First-principles data

At the DFT-LDA level, the (011) surface of PtSbAs (Pnma) shows a workfunction of 5.1 eV.
At the DFT (r2SCAN) level, a (113)-oriented surface of tetragonal LaYPd5Si2 (P4/mmm) shows a workfunction of 3.9 eV.
At the DFT-LDA level, the (21-31) surface of Zr2W3Re (R-3m) shows a workfunction of 4.1 eV.
According to DFT (r2SCAN), a (221)-oriented surface of A15 Mo3Pt (Pm-3n) has a workfunction of 4.3 eV.